Computed values

a-Ga2O3, O atom (bonded to 3 Ga; 3.70 Å from the defect) at an O vacancy (charge +2; the missing O was bonded to 3 Ga; nearest metals Ga at 1.9 Å, Ga at 2.1 Å, Ga at 2.4 Å, Ga at 3.5 Å and Ga at 3.5 Å) by HSE06 on r²SCAN geometries (remark: such values missed their lab check; a learned potential made the glass) -> ¹⁷O quadrupole coupling constant (C_Q) 5.87 MHz
the reaction HCHO* → CH2* + O* on Ru(0001) precovered with 1.3 hfac per nm², 1.59 nm² cell, hfac: hexafluoroacetylacetonate by rev-vdW-DF2 (remark: not checked against measurements) -> ΔE_rxn (species adsorbed separately) -1.24 eV
bare Al(111), surface Al atom (bonded to 8 Al, and to C of the adsorbate; 0.1 Å above the adsorbate-free surface's top heavy atom; one of 2 alike) beside reacted W(CO)6 (split into C6O5W (on Al) and O (on Al)), coverage 0.91 per nm² by r²SCAN on r²SCAN+rVV10 geometries (remark: other products may be lower) -> net Bader charge of the aluminum atom in the ground state 0.93 e, net Bader charge of the core-ionized aluminum atom, core-hole charge included -0.34 e
pristine TiN(100), C atom (bonded to 3 H, and to Ti of the surface) of intact adsorbed CH3, surface coverage 0.86 nm⁻² by PBEsol ΔSCF on r²SCAN+rVV10 geometries (remark: its lab check passed, but had no case like this; the hole is probably overscreened in this small cell) -> E_B(C 1s) (E_F = 0, calibrated to one experimental line) 283.13 eV
Fe_2 cluster on the clean GaN(10-10) surface, most stable structure located, not reacted with the substrate by rev-vdW-DF2 (remark: the same calculation in r2SCAN+rVV10 missed its lab check; the intact adatom is only metastable) -> E_b/n relative to isolated adatoms (positive = attractive) 0.71 eV, reaction energy for cluster(N) → cluster(N−1) + isolated adatom, all adsorbed 1.42 eV
bare Si(111), with adatoms and rest atoms (2×2), Cl atom (bonded to Si of the surface) of reacted SiMe3Cl (split into C3H9Si (on Si) and Cl (on Si)), coverage 0.65 per nm² by PBEsol ΔSCF on r²SCAN+rVV10 geometries (remark: its lab check passed, but had no case like this; the real surface's full reconstruction is left out; other products may be lower) -> Cl 2p3/2 binding energy (referenced to the vacuum level of the adsorbate-free surface, calibrated to one measured line) 203.78 eV
(101) surface of α-cristobalite SiO2 with a single-silanol density of 4.9 nm⁻², C atom (in C9H17N2O3Ti; bonded to H, 2 C and Ti) of the adsorbed product of the step O-Ti(C5H5)(NMe2)2* + O3 → O-Ti(NMe2)2(C5H5O3)* (earlier: TiCp(NMe2)3 binds at O-H and loses NMe2 as HNMe2), surface coverage 0.61 nm⁻² by r²SCAN on r²SCAN+rVV10 geometries (remark: the product may have lower forms) -> net Bader charge of the carbon atom in the ground state -0.33 e, net Bader charge of the core-ionized carbon atom, core-hole charge included -1.18 e, number of electrons gained by the adsorbate on core-hole formation from Bader analysis, which overestimates the charge transfer 0.11
Ge (germanium) (Fd-3m), ordered alloy with tin at a site fraction x = 1/8 on the germanium sublattice, cell formula Ge7Sn, SG P-43m, charge 0, shear plane (111), shear direction [11-2], other σ_ij = 0 by RPBE -> shear component of the Cauchy stress at an imposed shear strain of 1.4% 0.43 GPa, shear component of the Cauchy stress at an imposed shear strain of 3.5% 1.05 GPa, shear component of the Cauchy stress at an imposed shear strain of 7% 1.99 GPa, shear component of the Cauchy stress at an imposed shear strain of 10.5% 2.80 GPa, shear component of the Cauchy stress at an imposed shear strain of 14% 3.47 GPa, shear component of the Cauchy stress at an imposed shear strain of 17.5% 3.95 GPa
substrate-free ZrO2 film with a thickness of 8 cation layers, cut parallel to the (101) plane of the polar Pca21 crystal, polar axis [001], NH3-covered surfaces (3 NH3/37 Å² each) by r²SCAN+rVV10 (remark: not checked against measurements; includes the effect of the field from its faces' net charge; the bare film is only metastable; it may have no barrier to the lower form; only metastable) -> adsorption energy per NH3 relative to the bare film (negative if favorable) -1.165 eV
gaseous Re(SiHCl2)Cl4 by ωB97M-V//ωB97X-D3(BJ) -> spin multiplicity of the ground state 3
zinc-blende gallium phosphide (F-43m), point defect Ga_i, total magnetization (μB): 0 for q = +1, 1 for q = 0 by DD-r²SCAN (remark: one charge is never the lowest (negative U); other motions may carry the capture; one vibration describes it poorly; from an extrapolated curve; such barriers missed their lab check, and real ones can be far lower) -> Marcus barrier for valence-band hole capture by the 0 charge state 0.41 eV
bare Au(100) following iodine adsorption, 11.9 × 10¹⁴ cm⁻² I added, 1.34 nm² surface cell by r²SCAN+rVV10 (remark: a lower structure may exist; a rebuilt layer, which a real surface needn't reach) -> avg. Bader partial charge prior to modification, surface Au binding 2 added I -0.05 e, q_Au from Bader analysis, averaged over surface Au with 2 bonded added I, after modification 0.04 e, avg. Au-Au back bond length, surface before modification, intact bonds, surface Au with 2 added I 2.890 Å, mean bond distance from surface Au carrying 2 added I to its back-bonded Au neighbors, intact bonds, after modification 2.892 Å